Q: What does r2SCAN molecular dynamics give for one impact of a neutral 25 eV Ar atom on β-Si3N4(0001) covered with OH (6.0 nm⁻²) and NH (6.0 nm⁻²) (θ = 0°, aim point 0.1 Å from the topmost Si atom, impact parameters 0.96 Å to O at 1.2 Å above the top and 1.84 Å to H at 1.1 Å above the top, T = 0 K, depth positive below the host's topmost atom and negative above) (remark: one trajectory, not a mean)?
A: The distance from the projectile to its nearest atom (at 1.2 fs) is 3.31 Å, the distance from the projectile to its nearest atom (at 7.1 fs) is 2.70 Å, the distance from the projectile to its nearest atom (at 13 fs) is 2.13 Å, the distance from the projectile to its nearest atom (at 19.1 fs) is 1.76 Å, the distance from the projectile to its nearest atom (at 20.3 fs) is 1.75 Å and the distance from the projectile to its nearest atom (at 27.1 fs) is 2.03 Å.

Q: What does r2SCAN molecular dynamics give for one impact of a neutral 25 eV Ar atom on fluorinated monoclinic HfO2 ((-111) face) with 18.3 F per nm², after substitution of 2 F for O at 4.6 per nm² (θ = 0° from the surface normal, impact parameter b = 0.85 Å (F, depth 2.1 Å) and 1.61 Å (Hf, depth 2.9 Å), T_slab = 0 K, depth = 0 at the topmost host atom, negative above) (remark: one trajectory, not a mean)?
A: The distance from the projectile to its nearest atom (at 34.7 fs) is 1.67 Å, the distance from the projectile to its nearest atom (at 39 fs) is 1.83 Å, the distance from the projectile to its nearest atom (at 62.5 fs) is 2.16 Å, the distance from the projectile to its nearest atom (at 110.1 fs) is 2.12 Å, the distance from the projectile to its nearest atom (at 181.9 fs) is 2.78 Å and the distance from the projectile to its nearest atom (at 223.9 fs) is 3.51 Å.

Q: What does r2SCAN molecular dynamics give for one impact of a neutral 25 eV Ar atom on HCl-treated α-cristobalite SiO2(101), 4.9 single silanols and 4.9 added HCl per nm² (perpendicular incidence, path 1.69 Å from H lying 0.7 Å above the top and 1.79 Å from O lying at the top itself, slab temperature 0 K, depths referenced to the highest host atom, positive downward) (remark: one trajectory, not a mean)?
A: The distance from the projectile to its nearest atom (at 36.9 fs) is 2.07 Å, the distance from the projectile to its nearest atom (at 43.1 fs) is 2.15 Å, the distance from the projectile to its nearest atom (at 66.5 fs) is 1.64 Å, the distance from the projectile to its nearest atom (at 147.5 fs) is 1.85 Å, the distance from the projectile to its nearest atom (at 210.5 fs) is 2.58 Å and the distance from the projectile to its nearest atom (at 277.7 fs) is 3.31 Å.

Q: What does r2SCAN molecular dynamics give for one impact of a neutral 75 eV Ar atom on clean Ru(0001) surface (target at 0 K, bombarded at normal incidence, line of incidence 0.77 Å from Ru in the surface plane and 1.30 Å from Ru 2.0 Å beneath it, depth zero at the highest host atom, negative on the vacuum side) (remark: one trajectory, not a mean)?
A: The distance from the projectile to its nearest atom (at 0.7 fs) is 4.09 Å, the distance from the projectile to its nearest atom (at 4.1 fs) is 3.46 Å, the distance from the projectile to its nearest atom (at 7.5 fs) is 2.83 Å, the distance from the projectile to its nearest atom (at 10.9 fs) is 2.21 Å, the distance from the projectile to its nearest atom (at 14.5 fs) is 1.63 Å and the distance from the projectile to its nearest atom (at 17.7 fs) is 1.31 Å.

Task: estimate the r2SCAN molecular dynamics result for one impact of a neutral 25 eV H atom on p(2×2)-reconstructed Si(100) (initially bare, buckled dimers) after an uptake of 10.2 Cl atoms nm⁻² (normal incidence, aimed 0.1 Å from the highest Si atom, on a line passing 1.85 Å from an Cl 1.0 Å above the top and 0.10 Å from an Si at the top, slab at 0 K, depths below the host's highest atom, negative above it) (remark: the pseudopotentials make the closest collision's repulsion too low; one trajectory, not a mean).
Answer: distance from the projectile to its nearest atom (at 0.1 fs) 3.00 Å, distance from the projectile to its nearest atom (at 1 fs) 2.53 Å, distance from the projectile to its nearest atom (at 2 fs) 2.14 Å, distance from the projectile to its nearest atom (at 2.9 fs) 1.51 Å, distance from the projectile to its nearest atom (at 3.9 fs) 0.89 Å and distance from the projectile to its nearest atom (at 4.6 fs) 0.70 Å